Computed values

According to SevenNet-0 (machine-learned potential), ZnAl3 in I4/mmm has a G_VRH of 11.51 GPa, a Young's modulus (Voigt–Reuss–Hill average) of 32.63 GPa, a C11 of 84.10 GPa, a C12 of 60.06 GPa, a C13 of 55.33 GPa and a C33 of 85.26 GPa. According to PET-OMat-S (machine-learned potential), tetragonal Ti4NbCo3 in P4/mmm has a G_VRH of 46.69 GPa, a Young's modulus (Voigt–Reuss–Hill average) of 126.9 GPa, a C11 of 206.9 GPa, a C12 of 138.9 GPa, a C13 of 120.8 GPa and a C33 of 180.8 GPa. According to SevenNet-l3i5+D3(BJ) (machine-learned potential), tetragonal Sr2CdO3 in I4/mmm has a G_VRH of 52.94 GPa, a Young's modulus (Voigt–Reuss–Hill average) of 132.6 GPa, a C11 of 149.8 GPa, a C12 of 62.63 GPa, a C13 of 48.83 GPa and a C33 of 184.2 GPa. According to GGA-PBEsol, tetragonal Hf3Pt3Ge2C in I-4m2 has a G_VRH of 31.02 GPa, a Young's modulus (Voigt–Reuss–Hill average) of 87.59 GPa, a C11 of 234.9 GPa, a C12 of 105.2 GPa, a C13 of 153.9 GPa and a C33 of 195.1 GPa. According to Stillinger-Weber (force field), Cd3ZnSTe3 in P3m1 has a G_VRH of 23.00 GPa, a Young's modulus (Voigt–Reuss–Hill average) of 59.61 GPa, a C11 of 81.71 GPa, a C12 of 34.23 GPa, a C13 of 30.57 GPa and a C33 of 83.95 GPa. According to BEEF-vdW, trigonal HfZrTiSe6 in P312 has a G_VRH of 14.05 GPa, a Young's modulus (Voigt–Reuss–Hill average) of 34.30 GPa, a highest Γ-point phonon frequency of the simulation cell of 247.1 cm⁻¹, an energy of mixing ΔE_mix (reference states: HfTi2Se6 and HfZr2Se6, both in space group P-31m) of 7.238 meV atom⁻¹ and a polycrystalline Poisson's ratio ν (Hill average) of 0.221. According to GFN1-xTB (tight binding), orthorhombic ordered BeTe0.5Se0.5 in Cmmm has a G_VRH of 50.55 GPa, a Young's modulus (Voigt–Reuss–Hill average) of 125.3 GPa, a highest Γ-point phonon frequency of the simulation cell of 677.4 cm⁻¹, an energy of mixing ΔE_mix (reference states: BeSe and BeTe, both in space group P42/mnm) of 28.19 meV atom⁻¹, a polycrystalline Poisson's ratio ν (Hill average) of 0.239 and a speed of sound (longitudinal, polycrystalline) of 5.655 km/s. At the GGA-PBEsol level, HgV2O6 in C2/m shows a G_VRH of 21.91 GPa, a Young's modulus (Voigt–Reuss–Hill average) of 52.95 GPa, a polycrystalline Poisson's ratio ν (Hill average) of 0.208, a speed of sound (longitudinal, polycrystalline) of 3.373 km/s and a S-wave velocity of the polycrystalline material of 2.047 km/s.